Calculated properties

Ba2Au3Ge (#25); r2SCAN; distance between the nearest gold and germanium atoms 2.56 Å; distance between nearest gold atoms 2.84 Å; distance between the nearest barium and gold atoms 3.39 Å; distance between the nearest barium and germanium atoms 3.43 Å
La2ScZn (#44); r2SCAN; distance between the nearest scandium and zinc atoms 2.78 Å; distance between the nearest lanthanum and zinc atoms 3.26 Å
WOBr4 (#87); r²SCAN+rVV10; distance between the nearest tungsten and oxygen atoms 1.88 Å; distance between the nearest tungsten and bromine atoms 2.46 Å
HfAuIn2 (#123); r2SCAN; distance between the nearest gold and indium atoms 3.05 Å; distance between the nearest hafnium and indium atoms 3.05 Å
C18H20O8P2Pb (#5); r²SCAN+rVV10; distance between the nearest hydrogen and oxygen atoms 1.02 Å; distance between the nearest hydrogen and carbon atoms 1.08 Å; distance between the nearest carbon and oxygen atoms 1.22 Å; distance between nearest carbon atoms 1.39 Å; distance between the nearest phosphorus and oxygen atoms 1.52 Å; distance between the nearest lead and oxygen atoms 2.36 Å
Sr8Sn2Ge (#12); r2SCAN; distance between the nearest strontium and germanium atoms 3.28 Å; distance between the nearest strontium and tin atoms 3.43 Å
CaV3(P2O7)2 (#14); r²SCAN+U; distance between the nearest phosphorus and oxygen atoms 1.51 Å; distance between the nearest vanadium and oxygen atoms 2.11 Å; distance between the nearest calcium and oxygen atoms 2.42 Å
K2RuCl4F2 (#12); r2SCAN; distance between the nearest ruthenium and fluorine atoms 1.90 Å; distance between the nearest ruthenium and chlorine atoms 2.35 Å; distance between the nearest potassium and fluorine atoms 2.76 Å
LaAu3Ga4 (#123); r2SCAN; distance between the nearest gold and gallium atoms 2.60 Å; distance between the nearest lanthanum and gold atoms 3.37 Å
Ag6IrCl12 (#148); r²SCAN+rVV10; distance between the nearest iridium and chlorine atoms 2.32 Å; distance between the nearest silver and chlorine atoms 2.48 Å
Ba6As2NTe (P21/c); r²SCAN+rVV10; distance between the nearest barium and nitrogen atoms 2.72 Å; distance between the nearest barium and arsenic atoms 3.27 Å; distance between the nearest barium and tellurium atoms 3.34 Å
C14 TaCr2; r2SCAN; distance between nearest chromium atoms 2.39 Å; distance between the nearest tantalum and chromium atoms 2.84 Å
FrCaAlF6 (#74); r2SCAN; distance between the nearest aluminum and fluorine atoms 1.80 Å; distance between the nearest calcium and fluorine atoms 2.21 Å; distance between the nearest francium and fluorine atoms 3.07 Å
C2H6TeI2 (#15); r²SCAN+rVV10; distance between the nearest carbon and hydrogen atoms 1.09 Å; distance between the nearest carbon and tellurium atoms 2.13 Å; distance between the nearest tellurium and iodine atoms 2.94 Å
YSc2Ag (Immm); r2SCAN; distance between the nearest scandium and silver atoms 2.93 Å; distance between the nearest yttrium and silver atoms 3.11 Å
ZrTi3Rh2 (#99); r2SCAN; distance between the nearest titanium and rhodium atoms 2.65 Å; distance between the nearest zirconium and rhodium atoms 2.86 Å
C19H17Cl2PPd (#2); r²SCAN+rVV10; distance between the nearest carbon and hydrogen atoms 1.08 Å; distance between nearest carbon atoms 1.39 Å; distance between the nearest carbon and phosphorus atoms 1.80 Å; distance between the nearest palladium and phosphorus atoms 2.22 Å; distance between the nearest palladium and chlorine atoms 2.28 Å
La3Ga8 (#71); r2SCAN; distance between nearest gallium atoms 2.46 Å; distance between the nearest lanthanum and gallium atoms 3.30 Å
Zr2Ni2InSb (#6); r2SCAN; distance between the nearest nickel and antimony atoms 2.57 Å; distance between the nearest zirconium and nickel atoms 2.58 Å; distance between the nearest nickel and indium atoms 2.65 Å
La3CAs (Cmcm); r²SCAN+rVV10; distance between the nearest lanthanum and carbon atoms 2.67 Å; distance between the nearest lanthanum and arsenic atoms 3.14 Å
Cu2C3N3H5I2 (P-1); r²SCAN+rVV10; distance between the nearest carbon and hydrogen atoms 1.08 Å; distance between nearest nitrogen atoms 1.32 Å; distance between the nearest copper and nitrogen atoms 2.00 Å; distance between the nearest copper and iodine atoms 2.59 Å
La3ScTe4 (Cmmm); r²SCAN+rVV10; distance between the nearest scandium and tellurium atoms 3.03 Å; distance between the nearest lanthanum and tellurium atoms 3.17 Å
Ti2PdPt2 (#127); r2SCAN; distance between the nearest titanium and platinum atoms 2.54 Å; distance between the nearest palladium and platinum atoms 2.86 Å
PaHBr2 (#160); r²SCAN+rVV10; distance between the nearest protactinium and hydrogen atoms 2.22 Å; distance between the nearest protactinium and bromine atoms 3.02 Å
Mg2PtAl3 (#194); r2SCAN; distance between the nearest platinum and aluminum atoms 2.60 Å; distance between the nearest magnesium and aluminum atoms 3.04 Å
LaSe2F (Cm); r2SCAN; distance between nearest selenium atoms 2.40 Å; distance between the nearest lanthanum and fluorine atoms 2.42 Å
Ba2CuZn6Ga (#166); r2SCAN; distance between the nearest copper and zinc atoms 2.38 Å; distance between the nearest zinc and gallium atoms 2.64 Å; distance between the nearest barium and zinc atoms 3.40 Å
Sr2PuCl8 (#12); r²SCAN+rVV10; distance between the nearest plutonium and chlorine atoms 2.54 Å; distance between the nearest strontium and chlorine atoms 2.85 Å
C4H5ON2I (#2); r²SCAN+rVV10; distance between the nearest hydrogen and nitrogen atoms 1.01 Å; distance between the nearest carbon and hydrogen atoms 1.09 Å; distance between the nearest carbon and nitrogen atoms 1.32 Å; distance between the nearest carbon and oxygen atoms 1.34 Å; distance between nearest carbon atoms 1.36 Å; distance between the nearest carbon and iodine atoms 2.06 Å
K2LiVBr6 (C2/m); r²SCAN+U+rVV10; distance between the nearest vanadium and bromine atoms 2.54 Å; distance between the nearest lithium and bromine atoms 2.64 Å; distance between the nearest potassium and bromine atoms 3.29 Å
TiAuGa2 (Cmcm); r2SCAN; distance between the nearest gold and gallium atoms 2.68 Å; distance between the nearest titanium and gallium atoms 2.75 Å
TlMgInBr6 (#149); r²SCAN+rVV10; distance between the nearest magnesium and bromine atoms 2.67 Å; distance between the nearest indium and bromine atoms 2.69 Å; distance between the nearest thallium and bromine atoms 3.25 Å